According to r2SCAN+rVV10//rev-vdW-DF2, the dissociation of Ti(CH3)Cl3* into Ti(CH2)Cl3* and H* on the Si-terminated C54 TiSi2(111) surface precovered with 10.3 Cl atoms/nm² (1.36 nm² cell) (remark: the same calculation in rev-vdW-DF2 missed its lab check on clean surfaces' barriers; the layer has a lower arrangement that the search missed; the surface itself rearranges; counts from the reactant's rearranged layer; the top may be too high, as its layer is in a higher form than the reactant's; may include a further rebuilding of the surface; the clean surface was searched harder than the layer; it binds differently on the clean surface) has a change in apparent activation energy relative to the clean surface, both measured from the gas phase of 1.71 eV.
According to RPBE//rev-vdW-DF2, H-H bond scission in adsorbed H2 to give 2 H* on Ru(0001) precovered by 6.9 Cl nm⁻² (1.02 nm² cell) (remark: it binds differently on the clean surface) has a change in apparent activation energy relative to the clean surface, both measured from the gas phase of 0.69 eV.
At the RPBE//rev-vdW-DF2 level, the reaction AlCl3* → AlCl2* + Cl* on Al-terminated RuAl(100) precovered with 2.5 Me-amd per nm² (1.61 nm² cell, Me-amd: N,N'-dimethylacetamidinate) (remark: the barrier may be too high, as the path starts above the reactants' lowest state; the saddle has no imaginary mode on a rigid slab; the clean surface's cell may differ in width; the clean surface's value is doubtful) shows a change in apparent activation energy relative to the clean surface, both measured from the gas phase of 1.28 eV.
According to RPBE//rev-vdW-DF2, the surface reaction SiH3Cl(ads) → SiH3(ads) + Cl(ads) on Co/Si-terminated CoSi(100) with 13.7 Si adatoms per nm² (1.17 nm² cell) (remark: it binds differently on the clean surface) has a change in apparent activation energy relative to the clean surface, both measured from the gas phase of 1.30 eV.
At the rev-vdW-DF2 level, (CH3)3CN* release from Mo((CH3)3CN)2(N(CH3)2)2* to form Mo((CH3)3CN)(N(CH3)2)2* on Mo(321) bearing a coadsorbed Si layer of 5.4 atoms per nm² (1.67 nm² cell) (remark: this method missed its lab check on clean surfaces' barriers; the clean surface's value is doubtful) shows a change in apparent activation energy relative to the clean surface, both measured from the gas phase of 2.35 eV.
At the r2SCAN+rVV10//rev-vdW-DF2 level, the reaction Ir(cod)(Cp)* → Ir(cyclo[CCHCHCHCH])(cod)* + H* on Ir(211) precovered with 7.7 NH per nm² (1.82 nm² cell, cod: 1,5-cyclooctadiene) (remark: the same calculation in rev-vdW-DF2 missed its lab check on clean surfaces' barriers; the clean surface was searched harder than the layer; the clean surface's value is doubtful; it binds differently on the clean surface) shows a change in apparent activation energy relative to the clean surface, both measured from the gas phase of 2.86 eV.
At the r2SCAN+rVV10//rev-vdW-DF2 level, AlH(CH3)2* → Al(CH3)2* + H* on Al/Sc-terminated Al3Sc(111) with 3.0 Cp/nm² preadsorbed (2.03 nm² cell) (remark: the same calculation in rev-vdW-DF2 missed its lab check on clean surfaces' barriers; the surface itself rearranges; may include a further rebuilding of the surface; the clean surface was searched harder than the layer; the clean surface's cell may differ in width) shows a change in apparent activation energy relative to the clean surface, both measured from the gas phase of 0.46 eV.
According to RPBE//rev-vdW-DF2, bond scission in Si3H8* to give SiH3SiH2* and SiH3* on Si-terminated NbSi2(10-12) with a pre-existing Cl adlayer of 9.1 atoms per nm² (1.53 nm² cell) (remark: the layer has a lower arrangement that the search missed; the surface itself rearranges; the layer rearranges into a higher form than its reference, and a lower one may exist; the search may have missed a lower arrangement of the layer; may include a further rebuilding of the surface; getting through the layer probably has a higher barrier; only an estimate, as no saddle converged; it binds differently on the clean surface; the clean surface's value is doubtful) has a change in apparent activation energy relative to the clean surface, both measured from the gas phase of 3.02 eV.
According to r2SCAN+rVV10//rev-vdW-DF2, Rh(CH2CHCH2)(CO)2* → Rh(CO)2* + CH2CHCH2* on CO-precovered Rh(211) (7.5 CO/nm²) (1.07 nm² cell) (remark: the same calculation in rev-vdW-DF2 missed its lab check on clean surfaces' barriers; the layer rearranges into a higher form than its reference, and a lower one may exist; the slab's lower magnetic state isn't used; it binds differently on the clean surface; the clean surface's value is doubtful) has a change in apparent activation energy relative to the clean surface, both measured from the gas phase of 2.29 eV.
According to optB88-vdW//rev-vdW-DF2, the reaction Co(iPr-amd)2* → Co(iPr-amd)* + iPr-amd* on Si-terminated CoSi2(111) precovered with 6.1 Co per nm² (1.49 nm² cell, iPr-amd: N,N'-diisopropylacetamidinate) (remark: the same calculation in rev-vdW-DF2 missed its lab check on clean surfaces' barriers; the clean surface was searched harder than the layer; DFT didn't follow the whole path; it binds differently on the clean surface) has a change in apparent activation energy relative to the clean surface, both measured from the gas phase of -1.14 eV.
At the rev-vdW-DF2 level, the reaction H2* + Cl* → HCl* + H* on Si-terminated Mo3Si(110) precovered with 8.9 Cl per nm² (1.35 nm² cell) (remark: this method missed its lab check on clean surfaces' barriers; the layer rearranges into a higher form than its reference, and a lower one may exist; the barrier may be too low, as DFT didn't follow the whole path; it binds differently on the clean surface) shows a change in apparent activation energy relative to the clean surface, both measured from the gas phase of 1.38 eV.
According to optB88-vdW//rev-vdW-DF2, the AlH(CH3)2* → Al(CH3)2* + H* step on Al/Ni-terminated NiAl(110) carrying 3.0 preadsorbed N,N'-dimethylacetamidinate (Me-amd) ligands per nm² (1.64 nm² cell, Me-amd: N,N'-dimethylacetamidinate) (remark: the same calculation in rev-vdW-DF2 missed its lab check on clean surfaces' barriers; the clean surface's cell may differ in width) has a change in apparent activation energy relative to the clean surface, both measured from the gas phase of 0.75 eV.
According to RPBE//rev-vdW-DF2, the reaction AlH3(N(CH3)3)* → AlH3* + N(CH3)3* on Al-terminated θ-CuAl2(001) precovered with 3.3 (Cp) per nm² (1.83 nm² cell) (remark: the barrier may be far too high, as the path may not begin at the reactant's lowest pose; the saddle has no imaginary mode on a rigid slab; the surface itself rearranges; the layer rearranges into a higher form than its reference, and a lower one may exist; the search may have missed a lower arrangement of the layer; the clean surface's cell may differ in width) has a change in apparent activation energy relative to the clean surface, both measured from the gas phase of 1.89 eV.
At the rev-vdW-DF2 level, the Langmuir–Hinshelwood step Si2H6* + Cl* → SiH3SiH2* + HCl* on Cl-precovered (8.7 Cl per nm²), Si-terminated NiSi2(111) (1.15 nm² cell) (remark: this method missed its lab check on clean surfaces' barriers; the barrier may be too high, as the path starts above the reactants' lowest state; the surface itself rearranges; the layer rearranges into a higher form than its reference, and a lower one may exist; a lower path, on which other bonds change too, may exist) shows a change in apparent activation energy relative to the clean surface, both measured from the gas phase of 2.58 eV.
At the r2SCAN+rVV10//rev-vdW-DF2 level, SiH4* → SiH3* + H* on the Si-terminated tetragonal MoSi2(112) surface with 2.4 (CH3)3CN/nm² preadsorbed (1.65 nm² cell) (remark: the same calculation in rev-vdW-DF2 missed its lab check on clean surfaces' barriers; the clean surface's cell may differ in width) shows a change in apparent activation energy relative to the clean surface, both measured from the gas phase of 0.58 eV.
According to r2SCAN+rVV10//rev-vdW-DF2, the reaction RuCl2(CO)3* + H* → RuCl(CO)3* + HCl* on Ru/Si-terminated CsCl-type RuSi(110) precovered with 10.3 H per nm² (0.97 nm² cell) (remark: the same calculation in rev-vdW-DF2 missed its lab check on clean surfaces' barriers; the clean surface was searched harder than the layer) has a change in apparent activation energy relative to the clean surface, both measured from the gas phase of 1.31 eV.